Crystal  System  Functional  Remark  Result
gaseous Mo(CO)4(OH2)  name: aquatetracarbonylmolybdenum  ωB97M-V//ωB97X-D3(BJ)  -  ΔE_relax (cation, neutral geometry → cation geometry) -0.40 eV; anion energy change on optimisation from the neutral molecule's geometry -0.30 eV
ring opening of adsorbed cyclo[CCCHCHCH] to adsorbed CHCHCHCC on the mixed Ni/Si-terminated NiSi(111) surface  -  rev-vdW-DF2  not checked against measurements  reaction energy for separately adsorbed reactants and products 0.70 eV